Calculated properties

Crystal	Space group	Case	Functional	Remark	Result
TaMo5	P-3m1	(11-20) surface, 4.5 Å film	HSE	-	density of states within about 0.2 eV of the Fermi level 0.881 states/eV per atom
Ni3Ti-type TiPd3	-	Sr substitutional on Ti (site 2 of 2), 1 in 12	r²SCAN	-	substitution energy 0.9 eV
La2Sc4Ge3O2	#139	-	GGA-PBEsol	doubtful: it relaxed to a cell whose proportions differ from the given one's by over 8%	density of states within about 0.4 eV of the Fermi level 0.578 states/eV per atom
Pb2HgS2I2	#12	-	PET-MAD-S 1.6+D3(BJ) (machine-learned potential)	-	volume 32 Å³ per atom
ordered InAs0.5Sb0.5 (101)	#129	8.5 Å film	TASK	-	density of states within about 0.2 eV of the Fermi level 0.314 states/eV per atom
Au4Al (001)	#198	3.5 Å film	N12	doubtful	work function 4.6 eV
Fe13InGa2	#38	-	r²SCAN	-	volume 13 Å³ per atom
TaNbPd (100)	#129	6.5 Å film	SCAN+rVV10	-	theoretical band gap 0.0 eV
Mo7Ag	#123	neutral Mo vacancy defect (site 1 of 3), 32-atom cell, Mo-rich	PET-OMat-S (machine-learned potential)	-	formation energy 1.7 eV
TaPtSe2Te2	Pm	-	rev-vdW-DF2	-	formation energy -0.4 eV per atom
Mg8LaSb6	#148	As substitutional on Sb, 1 in 12	HSE	-	density of states within about 0.4 eV of the Fermi level 0.196 states/eV per atom
MgPbSSe	#10	-	MACE-MPA-0 (machine-learned potential)	-	shear modulus (Hill average) 28.51 GPa; Young's modulus (Hill average) 72.80 GPa; Poisson's ratio (Hill average) 0.277; longitudinal speed of sound in a polycrystal 3.949 km/s; transverse speed of sound in a polycrystal 2.195 km/s; elastic Debye temperature 252.2 K
Ag2PO4	Fddd	-	HSE	-	density of states within about 0.4 eV of the Fermi level 0.245 states/eV per atom
Ag2CdGeTe4	#82	-	HSE	doubtful	theoretical widest gap near the Fermi level 0.794 eV
MgIn2Bi	#123	neutral Bi vacancy defect, 32-atom cell, from the pure elements	GGA-PBEsol	-	formation energy 1.0 eV
Nb4AlSiC2	#187	-	GGA-PBEsol	-	formation energy -0.6 eV per atom